DFT results

triclinic Li₄Ca₃Si₂N₆ in #2 by r2SCAN+U ΔSCF -> Eu²⁺ Stokes shift 0.28 eV, energy distance of the 5d state of divalent europium below the bottom of the conduction band 1.02 eV